With PET-MAD (a learned potential), we obtain for a Σ17(410) grain boundary in Cu with S in hole 1 and S for its tight atom a mean segregation energy ΔE_seg per point defect of -0.827 eV and an excess free volume of 1.64 Å.
With PET-MAD (a learned potential), we obtain for a (10-14) GB in Ru (form II) with S_Ru (loose site) + S_Ru (tight site) a mean segregation energy ΔE_seg per point defect of -1.01 eV, an EGB of 0.429 J m⁻² and an excess free volume of 0.914 Å.